Computed values

We ran r2SCAN meta-GGA on SiGe5N8 in Pm (-0.75% biaxial strain in the (010) plane) and found that its E_strain is 2.031 meV per atom and its mean in-plane stress σ∥ (positive = tensile) is -3.351 GPa.